Within r²SCAN+D4, a free-standing 2D crystal of ordered In0.5Ga0.5S0.5Se0.5 (Cm, #8) (1 layer thick) is found to have a calculated band-gap energy of 2.18 eV.

Cd at the Ga position (site 1 of 4) in Ga6P2As3Sb (Pmm2, #25) (1 out of 12) was studied in WC (remark: doubtful: it includes the strain energy of another functional's geometry), where its ΔE_sub equals 0.98 eV.

Within BEEF-vdW, a neutral S vacancy (next to 1 Mn and 2 Sn) in Mn2SnS6 (C2/m, #12) (relative to the pure elements, supercell of 27 atoms) (remark: doubtful: it includes the strain energy of another functional's geometry) is found to have an E_f of 1.14 eV.

Within DFT-HSE06, Bi at the Te position in KHgTlTe (F-43m, #216) (1 out of 8) is found to have a cell spin magnetic moment of 1 Bohr magnetons and a maximum site-projected spin moment of 0.252 Bohr magnetons.